DFT-HSE06 run on Be3BO4 (P-42m, #111) finished: E (HSE06) = 205 GPa, shear modulus (HSE06) = 79 GPa, bulk modulus calculated with the HSE06 hybrid functional = 165 GPa, specific modulus of elasticity = 77.2 GPa cm³/g
DFT-HSE06 run on VBO4 (I-4, #82) finished: E (HSE06) = 56 GPa, shear modulus G = 26 GPa, bulk modulus (K) = 22 GPa, G_min = 14.7 GPa
DFT-HSE06 run on V2BeO6 (P3212, #153) finished: E (HSE06) = 61 GPa, shear modulus G = 24 GPa, bulk modulus (K) = 39 GPa, G_min = 19.1 GPa
DFT-HSE06 run on MnGaAs2O8 (I-4, #82) finished: E (HSE06) = 44 GPa, shear modulus G = 18.5 GPa, bulk modulus calculated with the HSE06 hybrid functional = 23 GPa, polycrystalline Poisson's ratio = 0.185
DFT-HSE06 run on Zn2SiO4 (Fd-3m) finished: E (HSE06) = 221 GPa, shear modulus (HSE06) = 84 GPa, bulk modulus (K) = 207 GPa
DFT-HSE06 run on PbMgO4C (Pnma, #62) finished: E (HSE06) = 81 GPa, shear modulus G = 32 GPa, bulk modulus (K) = 54 GPa, G_min = 12.6 GPa, proportion of the volume reduction under hydrostatic pressure taken up along the direction of lowest linear compressibility = 17.6 %
DFT-HSE06 run on Bi3LuO6 (R-3, #148) finished: E (HSE06) = 87 GPa, shear modulus G = 35.5 GPa, bulk modulus calculated with the HSE06 hybrid functional = 54 GPa
DFT-HSE06 run on Mn8CoNi6O23F (P1, #1) finished: E (HSE06) = 297 GPa, shear modulus (HSE06) = 117 GPa, bulk modulus calculated with the HSE06 hybrid functional = 215 GPa, maximum Young's modulus E_max = 320 GPa
DFT-HSE06 run on Mo2Ba3O5Cl2 (I4/mmm, #139) finished: E (HSE06) = 98 GPa, shear modulus (HSE06) = 39 GPa, bulk modulus (K) = 65 GPa
DFT-HSE06 run on MnCo4O8 (P21/c, #14) finished: E (HSE06) = 432 GPa, shear modulus (HSE06) = 175 GPa, bulk modulus (K) = 275 GPa
DFT-HSE06 run on ThRa2O4 (Pbca, #61) finished: E (HSE06) = 88 GPa, shear modulus G = 33 GPa, bulk modulus (K) = 88 GPa, G_min = 23.3 GPa, minimum lattice thermal conductivity = 0.58 W m-1 K-1
DFT-HSE06 run on NiCm2HfAs2F4 (P3m1, #156) finished: E (HSE06) = 134 GPa, shear modulus (HSE06) = 51 GPa, bulk modulus calculated with the HSE06 hybrid functional = 116 GPa, Zac = 42.9 MRayl
DFT-HSE06 run on GeO2 (P21/c, #14) finished: E (HSE06) = 381 GPa, shear modulus (HSE06) = 152 GPa, bulk modulus (K) = 261 GPa [measured: GeO2 (amorphous): Young's modulus = 43 GPa; GeO2 (rutile structure, P42/mnm): shear modulus = 150.8 GPa (298 K, isotropic average); GeO2 (rutile type, P42/mnm): bulk modulus = 250 GPa]
DFT-HSE06 run on SrLa2Al2CrO9 (I4/mmm) finished: E (HSE06) = 320 GPa, shear modulus (HSE06) = 129 GPa, bulk modulus (K) = 204 GPa
DFT-HSE06 run on Ac2RaO4 (Cmcm, #63) finished: E (HSE06) = 75 GPa, shear modulus G = 28 GPa, bulk modulus (K) = 84 GPa, G_min = 10.4 GPa, minimum lattice thermal conductivity = 0.55 W m-1 K-1
DFT-HSE06 run on Al2GeO5 (Cmcm, #63) finished: E (HSE06) = 279 GPa, shear modulus (HSE06) = 108 GPa, bulk modulus calculated with the HSE06 hybrid functional = 220 GPa, maximum Young's modulus E_max = 391 GPa